Simulation summary

Formula; Space group; Method; Remark; top zone-centre optical mode [cm⁻¹]
Ca2ZnNi2; Immm; HSEsol; without LO-TO splitting; 216